Compound & Theory & Remark & Result & observed \\
\hline
Pm-3m Sr3BiN (110) covered by P4/mmm FePt (100) & r2SCAN+rVV10 with HSE06 band edges & this method failed a lab check: a barrier's change between two metals on one substrate & n-type barrier height 0.61 eV & - \\
GaSb/AlxGa1−xSb (x = 0.5625) heterojunction, strained to InAs (001) & HSE06 with spin–orbit coupling & - & conduction-band offset (Al0.5625Ga0.4375Sb minus GaSb) 0.364 eV; valence-band offset (GaSb minus Al0.5625Ga0.4375Sb) 0.249 eV; calculated E_g(GaSb) 0.610 eV; calculated E_g(Al0.5625Ga0.4375Sb) 1.224 eV & - \\
HfSi2/Si (001) contact, with B segregated at the interface & r2SCAN with HSE06 band edges & this method failed its lab check & n-type barrier height 0.43 eV; p-type barrier height 0.69 eV & - \\
Pd (111) on β-gallia-type Ga2O3 (010) & r2SCAN+rVV10 with HSE06 band edges & - & n-type barrier height 1.62 eV & Pd on Ga2O3 (β): Schottky barrier for electrons = 1.29 eV (single crystal, (010) face, 300 K, I-V) \\
HgxMg1−xSe (x = 0.5)/In0.5625Al0.4375As0.5P0.1875Sb0.3125 heterojunction, strained to GaSb (110) & HSE06 with spin–orbit coupling & - & valence-band offset (Hg0.5Mg0.5Se minus In0.5625Al0.4375As0.5P0.1875Sb0.3125) -0.919 eV; calculated E_g(Hg0.5Mg0.5Se) 1.327 eV; calculated E_g(In0.5625Al0.4375As0.5P0.1875Sb0.3125) 0.844 eV & - \\
I41/amd ScVO4(101) on P-4m2 Ga2AsP(001) [zincblende (100)] & r2SCAN+rVV10 & - & work of interfacial separation 0.91 J/m^2; shortest nearest-neighbor distance across the interface 1.94 Å; interface dipole -1.11 eV & - \\
Ni (111) on β-silicon nitride-type Si3N4 (0001) & r2SCAN+rVV10 & this method failed its lab check & work of separation (WoS) 2.58 J/m^2; adhesion energy W_ad (capped at twice the metal's surface energy) 2.58 J/m^2; contact angle 88 ° & - \\
HfSi2/6H-SiC (0001) contact & r2SCAN with HSE06 band edges & this method failed its lab check & n-type barrier height 1.08 eV; p-type barrier height 1.83 eV & - \\
ZrNCl on PbI2 & r2SCAN+rVV10 with HSE06 band edges & this method failed a lab check: barrier for holes & valence-band offset (PbI2 minus ZrNCl) 0.630 eV & - \\
P42/nmc ZrO2 (001) on P63/mmc Ru (10-11) & r2SCAN+rVV10 & this method missed its lab check & bulk static dielectric constant of the film material along the film normal 18.1; bulk high-frequency dielectric constant of the film material along the film normal 4.73 & - \\
Pca21 ZrO2 (100) covered by R-3m BaSiF6 (10-10) & r2SCAN+rVV10 with HSE06 band edges & - & valence-band offset (BaSiF6 minus ZrO2) -2.44 eV; conduction-band offset (BaSiF6 minus ZrO2) 2.37 eV & - \\
Zr (0001) on Sc2O3 (110) & r2SCAN+rVV10 with HSE06 band edges & - & n-type barrier height 1.13 eV & - \\